{"compound": "MnGa2TeSe3", "space_group": "P1", "method": "r2SCAN+rVV10", "rms displacement along one axis at 298 K (Mn) [Å]": 0.122, "rms displacement along one axis at 298 K (Ga) [Å]": 0.111, "rms displacement along one axis at 298 K (Te) [Å]": 0.110, "rms displacement along one axis at 298 K (Se) [Å]": 0.111}
{"compound": "CuMgO2", "space_group": "I4_1/amd", "method": "r²SCAN", "rms displacement along one axis at 298 K (Cu) [Å]": 0.073, "rms displacement along one axis at 298 K (O) [Å]": 0.075}
{"compound": "BaGeB2S6", "space_group": "P1", "method": "r²SCAN", "rms displacement along one axis at 298 K (Ba) [Å]": 0.115, "rms displacement along one axis at 298 K (Ge) [Å]": 0.083, "rms displacement along one axis at 298 K (B) [Å]": 0.088, "rms displacement along one axis at 298 K (S) [Å]": 0.089}
{"compound": "YAlSe3", "space_group": "Cmc2_1", "method": "r2SCAN+rVV10", "rms displacement along one axis at 298 K (Y) [Å]": 0.108, "rms displacement along one axis at 298 K (Al) [Å]": 0.111, "rms displacement along one axis at 298 K (Se) [Å]": 0.113}
{"compound": "SrGa3(BO3)4", "space_group": "R32", "method": "r²SCAN", "rms displacement along one axis at 298 K (Sr) [Å]": 0.084, "rms displacement along one axis at 298 K (Ga) [Å]": 0.069, "rms displacement along one axis at 298 K (B) [Å]": 0.071, "rms displacement along one axis at 298 K (O) [Å]": 0.084}
{"compound": "AgCuHgSiS4", "space_group": "I-4", "method": "r²SCAN", "rms displacement along one axis at 298 K (Ag) [Å]": 0.164, "rms displacement along one axis at 298 K (Cu) [Å]": 0.139, "rms displacement along one axis at 298 K (Hg) [Å]": 0.156, "rms displacement along one axis at 298 K (Si) [Å]": 0.091, "rms displacement along one axis at 298 K (S) [Å]": 0.109}
{"compound": "NiGa2Se4", "space_group": "P-3m1", "method": "r2SCAN+rVV10", "rms displacement along one axis at 298 K (Ni) [Å]": 0.099, "rms displacement along one axis at 298 K (Ga) [Å]": 0.099, "rms displacement along one axis at 298 K (Se) [Å]": 0.095}
{"compound": "Cu2HgSnSe2S2", "space_group": "C2", "method": "r²SCAN", "rms displacement along one axis at 298 K (Cu) [Å]": 0.139, "rms displacement along one axis at 298 K (Hg) [Å]": 0.150, "rms displacement along one axis at 298 K (Sn) [Å]": 0.101, "rms displacement along one axis at 298 K (Se) [Å]": 0.108, "rms displacement along one axis at 298 K (S) [Å]": 0.108}
{"compound": "ZnIn2Se3S", "space_group": "P1", "method": "r2SCAN+rVV10", "rms displacement along one axis at 298 K (Zn) [Å]": 0.121, "rms displacement along one axis at 298 K (In) [Å]": 0.115, "rms displacement along one axis at 298 K (Se) [Å]": 0.111, "rms displacement along one axis at 298 K (S) [Å]": 0.113}
{"compound": "BaCoRhO6", "space_group": "P1", "method": "r2SCAN+U", "rms displacement along one axis at 298 K (Ba) [Å]": 0.099, "rms displacement along one axis at 298 K (Co) [Å]": 0.075, "rms displacement along one axis at 298 K (Rh) [Å]": 0.073, "rms displacement along one axis at 298 K (O) [Å]": 0.100}
{"compound": "CdAl4P4Se", "space_group": "R3m", "method": "r²SCAN", "rms displacement along one axis at 298 K (Cd) [Å]": 0.128, "rms displacement along one axis at 298 K (Al) [Å]": 0.089, "rms displacement along one axis at 298 K (P) [Å]": 0.085, "rms displacement along one axis at 298 K (Se) [Å]": 0.110}
{"compound": "BaGa2O4", "space_group": "Cc", "method": "r²SCAN", "rms displacement along one axis at 298 K (Ba) [Å]": 0.111, "rms displacement along one axis at 298 K (Ga) [Å]": 0.089, "rms displacement along one axis at 298 K (O) [Å]": 0.107}